According to HSE06 ΔSCF on r2SCAN+rVV10 geometries, a C atom (in a molecule with no bond to the surface; bonded to H, 2 C and Ru; C-C 1.43 to 1.52 Å, C-Ru 2.18 Å; one of 4 alike) of intact adsorbed (benzene)(1,3-cyclohexadiene)ruthenium on amorphous SiO2 with 4.1 OH per nm² (coverage 0.69 per nm²) (remark: not checked against measurements; one small patch, and a learned potential made the glass; the surface is metastable, as it has a lower form) has a core-level C 1s binding-energy shift (relative to C bonded to H, 2 C and Ru in gaseous Ru(C6H6)(chd), 1.43, 1.52 and 2.16 Å from its heavy neighbours) of 0.13 eV.
According to rev-vdW-DF2, the reaction NiCp2* → Ni(Cp)* + (Cp)* on Ni-terminated δ-Ni2Si(100) (axes b < a < c) (remark: DFT didn't follow the whole path; the saddle is mainly another motion than the bond's breaking) has a TS Ni···C distance (bond cleavage) of 2.04 angstrom, a magnitude of the imaginary vibrational wavenumber at the saddle point, slab kept rigid of 92 1/cm, a Q_ads^TS (Bader, net) of -0.25 e and a zero-point energy contribution to the forward activation barrier of -0.14 eV.
At the B2GP-PLYP-D3(BJ)//ωB97X-D3(BJ) level, the gas-phase dissociative ionization e⁻ + HfCpBr3 → HfCpBr2⁺ + Br + 2 e⁻ (remark: not checked against measurements) shows a thermochemical reaction threshold ΔE(0 K) of 11.10 eV.
According to r2SCAN+rVV10//rev-vdW-DF2, SiBr2Cl2 bound to the Si-terminated (210) face of HfSi (unit cell with b < c < a) (remark: the same calculation in rev-vdW-DF2 missed its lab check on binding energies) has a free energy of adsorption with harmonic vibrational contributions at 200 °C and 10 Pa of 0.45 eV, a free energy of adsorption with harmonic vibrational contributions at 300 °C and 10 Pa of 0.71 eV and a free energy of adsorption with harmonic vibrational contributions at 400 °C and 10 Pa of 0.96 eV.
At the RPBE//r2SCAN+rVV10 level, the reaction Cl* → Cl(g) (desorption of a radical) at a surface Al atom on otherwise H-terminated AlN(0001)-(2×2) with N adatoms (A = 1.00 nm² per surface cell) (remark: not checked against measurements) shows an energy cost of desorption of 5.02 eV.
According to HSE06 + Boltzmann transport with a constant mean free path, 211 MAX phase Ta2AlC (r²SCAN geometry) (remark: the same calculation in r2SCAN missed its lab check; so anisotropic that a polycrystal's value can lie far from the mean) has an ordinary low-field Hall coefficient RH for B ∥ a at 295 K (negative for electrons) of -4.31 ×10⁻¹⁰ m³/C, a low-field ordinary RH (295 K, H ∥ c) of -1.36 ×10⁻¹⁰ m³/C and a direction-averaged ordinary low-field Hall coefficient RH at 295 K (negative for electrons) of -3.33 ×10⁻¹⁰ m³/C.
According to LAK + Landauer transport, the FeB-type TiSi 78° (1 -2 4)/(-1 0 1) asymmetric GB (remark: the same calculation in r2SCAN missed its lab check on pure metals' clean boundaries; a lower structure may exist) has a RA product of 7.09 fΩ m², a 1 − T̄ for electrons incident from the (1 -2 4) grain (T̄ = mean transmission probability) of 63.0 %, a 1 − T̄ for electrons incident from the (-1 0 1) grain (T̄ = mean transmission probability) of 61.8 % and a Landauer conductance per unit cross-sectional area of 0.08806 ×10¹⁵ S/m².
At the optB88-vdW//rev-vdW-DF2 level, H transfer from adsorbed CH3CH2CH2CH to the Ni/Si-terminated NiSi(010) surface (unit cell with b < a < c) to give CH3CH2CH2C* and H* (remark: not checked against measurements) shows a reaction energy E_rxn, non-interacting separate adsorbates of 0.21 eV.